Calculated properties

Crystal & Space group & Method & Average bond length from Ni to its 8 closest atoms [Å] \\
\hline
Hf6Mn3NiIr2 & Immm & r2SCAN & 2.742 \\
Fe$_6$CoNi$_2$Si$_3$ & Imm2 & r2SCAN & 2.441 \\
Fe$_6$CoNi$_3$ & Amm2 & PBEsol & 2.465 \\
Mg$_3$Ni$_4$Pd$_2$Sb$_3$ & Imm2 & r2SCAN & 2.699 \\
Hf$_3$Ni$_2$IrCu$_3$Al$_3$ & Imm2 & r2SCAN & 2.645 \\